Ti3FePd12 (space group P-6m2), neutral Ti vacancy (site 1 of 2), 48-atom cell / PBEsol / density of electronic states g(E) within roughly 0.4 eV on either side of the Fermi level 0.764 states/eV per atom / electron spin polarization in an energy window around EF -0.11 % / maximum local spin moment 3.357 Bohr magnetons
Y5Si3 (space group P63/mcm), Sb substituting for Si, 1 in 12 / LDA / density of electronic states g(E) within roughly 0.4 eV on either side of the Fermi level 0.698 states/eV per atom
BaSi2 (space group P6/mmm), Mg substituting for Si, 1 in 24 / HSE06 (remark: doubtful: the cells may differ in a second way, such as a distortion that only some of them made, so their differences needn't come from the stated change) / density of electronic states g(E) within roughly 0.4 eV on either side of the Fermi level 0.361 states/eV per atom
Ta3Bi2S6 (space group P63/mcm), Mo substituting for Bi, 1 in 8 / HSE06 / density of electronic states g(E) within roughly 0.4 eV on either side of the Fermi level 0.303 states/eV per atom / electron spin polarization in an energy window around EF 11.79 % / cell spin magnetic moment 2.173 Bohr magnetons / maximum local spin moment 3.005 Bohr magnetons
Zr8Rh (space group I4/mmm) / r²SCAN / density of electronic states g(E) within roughly 0.4 eV on either side of the Fermi level 1.363 states/eV per atom
Zr2Pd9Cu (space group P4/mmm), neutral antisite Cu on the Pd sublattice (site 2 of 4), periodic cell with 24 atoms / rMS-RPBEl / density of electronic states g(E) within roughly 0.4 eV on either side of the Fermi level 0.549 states/eV per atom
La3RuIn (space group R3c), Pb substitutional on In, sublattice concentration 1/6 / r²SCAN / density of electronic states g(E) within roughly 0.4 eV on either side of the Fermi level 0.702 states/eV per atom
BaCa4Mg (space group P4/mmm), Sn substitutional on Mg, sublattice concentration 1/4 / r2SCAN-L / density of electronic states g(E) within roughly 0.4 eV on either side of the Fermi level 1.115 states/eV per atom
A15 Cr3Pt, Sn substitutional on Pt, 25% Sn doping / OFR2 / density of electronic states g(E) within roughly 0.4 eV on either side of the Fermi level 1.133 states/eV per atom
YbDS (space group C2/m), N substitutional on O (site 1 of 3), 4.76% N doping / vdW-DF2 / density of electronic states g(E) within roughly 0.4 eV on either side of the Fermi level 0.160 states/eV per atom
RhPt2CuAl8 (space group P422), Ga substituting for Al, 1 in 16 / r²SCAN / density of electronic states g(E) within roughly 0.4 eV on either side of the Fermi level 0.380 states/eV per atom
2H-niobium diselenide, Sb substitutional on Nb, sublattice concentration 1/8 / LDA / density of electronic states g(E) within roughly 0.4 eV on either side of the Fermi level 0.687 states/eV per atom
U2Ru2Sn (space group P4/mbm) / OFR2 / density of electronic states g(E) within roughly 0.4 eV on either side of the Fermi level 1.977 states/eV per atom
Ti4Nb3C3N4 (space group I4mm) / r²SCAN / density of electronic states g(E) within roughly 0.4 eV on either side of the Fermi level 0.390 states/eV per atom
Ca2Au3Zn4Al (space group P-4m2), neutral antisite Al on the Au sublattice (8-fold site), periodic cell with 30 atoms / HSE06 / density of electronic states g(E) within roughly 0.4 eV on either side of the Fermi level 0.357 states/eV per atom
Ti2NbIn (space group Fm-3m) / PBEsol / density of electronic states g(E) within roughly 0.4 eV on either side of the Fermi level 0.964 states/eV per atom
Ca2Cu3NiAs4 (space group P-4m2), Au substitutional on Cu (4-fold site), sublattice concentration 1/12 / HSE06 / density of electronic states g(E) within roughly 0.4 eV on either side of the Fermi level 0.314 states/eV per atom
Sc3ZrO (space group Pm-3m), neutral native Sc interstitial, periodic cell with 35 atoms / r²SCAN / density of electronic states g(E) within roughly 0.4 eV on either side of the Fermi level 1.050 states/eV per atom
SrPtCuZn (space group R3m), Hg substitutional on Zn, sublattice concentration 1/8 / PBEsol (remark: doubtful) / density of electronic states g(E) within roughly 0.4 eV on either side of the Fermi level 0.377 states/eV per atom
omega-phase titanium / WC / density of electronic states g(E) within roughly 0.4 eV on either side of the Fermi level 1.200 states/eV per atom
nickel monosilicide (space group Pmmn), Mg substitutional on Ni, sublattice concentration 1/16 / r²SCAN / density of electronic states g(E) within roughly 0.4 eV on either side of the Fermi level 0.326 states/eV per atom
CoAl2 (space group P4/mmm), neutral N interstitial, 24-atom cell / SCAN+rVV10 / density of electronic states g(E) within roughly 0.4 eV on either side of the Fermi level 0.341 states/eV per atom
HfZrSe2Te2 (space group P-3m1), neutral missing Zr atom, periodic cell with 48 atoms / MVS (remark: doubtful: the cell, or its vacuum, may be too small for this result) / density of electronic states g(E) within roughly 0.4 eV on either side of the Fermi level 0.102 states/eV per atom
PtB (space group R-3m) / r²SCAN / density of electronic states g(E) within roughly 0.4 eV on either side of the Fermi level 0.216 states/eV per atom